Crystal, Symmetry, System, Functional, Result
Nb4CP2N, P-3m1, -, rev-vdW-DF2, density of states within about 0.2 eV of the Fermi energy 0.449 states/eV per atom
tetragonal La2O2Zn, "I4/mmm, #139", -, HSE, density of states within about 0.2 eV of the Fermi energy 0.356 states/eV per atom; isotropic shear modulus μ (Hill approximation) 23.13 GPa; Young's modulus (Voigt–Reuss–Hill average) 61.25 GPa; single-crystal elastic constant C11 115.8 GPa; single-crystal elastic constant C12 43.47 GPa; single-crystal elastic constant C13 32.05 GPa
tetragonal As2BaCoRh, "I-4m2, #119", -, LDA, density of states within about 0.2 eV of the Fermi energy 0.876 states/eV per atom
monoclinic Pd5Sn, "C2, #5", lattice fixed to that of Ag5Sn, r2SCAN+SOC, density of states within about 0.2 eV of the Fermi energy 0.705 states/eV per atom